DFT results

When the band of the antisymmetric N-H stretch of NH2 bonded to two Mo (one mode per cell) at the reacting site after the step NH3 → NH2* + H* (NH3 dissociates at a bond to H) on bare Mo(110) (1.1 nm² cell) is calculated with PBEsol (remark: the product may have lower forms), the mean length of the stretching bonds is 1.027 Å. When the band of the symmetric Ge-H stretch of GeH3 bonded to Si (one mode per cell) at the reacting site before the step GeH3* → GeH* + H2(g) (at two bonded surface atoms (Si-GeH3 and Si-H)) on H/Si(110) (H-capped everywhere but the reacting site) (supercell cross-section 1.3 nm²) is calculated with PBEsol, the mean length of the stretching bonds is 1.539 Å. We ran rev-vdW-DF2 on the band of the Si-H stretch of SiH bonded to two Cl and O (one mode per cell) at the reacting site after the step O-H* + SiHCl3 → O-SiHCl2* + HCl on amorphous SiO2 with 4.1 OH per nm² (1.5 nm² cell) (remark: one small patch, and a learned potential made the glass; the product may have lower forms) and found that its mean length of the stretching bonds is 1.473 Å. We ran PBEsol on the band of the N-H stretch of hydrogen-bonded NH bonded to two Si (mixed with the antisymmetric C-H stretch of CH2 bonded to C and Si; the lower in wavenumber of 2 such; 2 modes per cell) at the reacting site after the step N-H* + Si(nPr)Cl3 → N-Si(nPr)Cl2* + HCl on β-Si3N4(0001) with 6.0 NH2 and 6.0 NH per nm² (1.5 nm² cell) (remark: the product may have lower forms) and found that its mean length of the stretching bonds is 1.061 Å. When the band of the antisymmetric Hf-O stretch of O bonded to three Hf (mixed with the skeletal bend at Hf bonded to seven O; one mode per cell) at the reacting site after the step HfCl4 → HfCl3* + Cl* on clean (-111) facet of m-HfO₂ (supercell cross-section 1.3 nm²) is calculated with rev-vdW-DF2 (remark: the product may have lower forms), the mean length of the stretching bonds is 1.961 Å. When the band of the Ge-Cl stretch of Cl bonded to Ge (one mode per cell) at the reacting site after the step Ge-H* + HfCl4 → Ge-Cl* + HfHCl3 on Ge(100)-(2×1), with one H on each dimer atom (1.3 nm² cell) is calculated with r²SCAN+rVV10 (remark: the product may have lower forms), the mean length of the stretching bonds is 2.194 Å and the Cartesian force constant between the bond's two atoms (along the bond) is 11.3 eV/Å². When the band of the antisymmetric N-C stretch of CH3 bonded to N (mixed with the skeletal bend at Al bonded to N and three O; one mode per cell) at the reacting site after the step SiMe3(NMe2) → SiMe3* + NMe2* on clean (0001) face of α-phase Al₂O₃ (supercell cross-section 1.4 nm²) is calculated with r²SCAN+rVV10 (remark: the product may have lower forms), the mean length of the stretching bonds is 1.445 Å, the Cartesian force constant between the bond's two atoms (along the bond) is 20.7 eV/Å² and the share of the named motion in the band is 63 %. When the band of the antisymmetric C-H stretch of CH3 bonded to C (2 modes per cell) at the reacting site after the step EtSH → SEt* + H* (EtSH dissociates at a bond to H) on uncovered (0001) face of ruthenium (supercell cross-section 1.0 nm²) is calculated with PBEsol (remark: the product may have lower forms), the mean length of the stretching bonds is 1.104 Å. When the band of the Ga-O stretch of OH2 bonded to Ga (mixed with the torsion of OH bonded to Ga; 3 modes per cell) on OH/H₂O-terminated GaN(0001) (3:1 ratio, all surface Ga atoms capped) (supercell cross-section 1.0 nm²) is calculated with r²SCAN+rVV10 (remark: the slab has an unscreened polarization field), the mean length of the stretching bonds is 1.944 Å, the Cartesian force constant between the bond's two atoms (along the bond) is 7.9 eV/Å² and the share of the named motion in the band is 49 %. We ran r²SCAN+rVV10 on the band of the antisymmetric N-H stretch of weakly hydrogen-bonded NH2 bonded to Al and Hf (one mode per cell) at the reacting site after the step N-H* + Hf(NEtMe)4 → N-Hf(NEtMe)3* + HNEtMe on saturated AlN(10-10) with one Al–NH₂ bond per topmost Al and one N–H bond per topmost N (supercell cross-section 0.9 nm²) (remark: the product may have lower forms) and found that its mean length of the stretching bonds is 1.023 Å and its hydrogen-bond length from H to N is 2.24 Å.